Computed values

compound	symmetry	system	theory	remark	result
RbGeCl3(100) surface	P21/m, #11	10.9 Å thick	PBEsol	-	VBM depth below vacuum 5.88 eV
Ge4BiSb3Te10	Pm, #6	-	r2SCAN	doubtful: the gap is so narrow that the bands may be crossed or inverted	calculated Eg 0.11 eV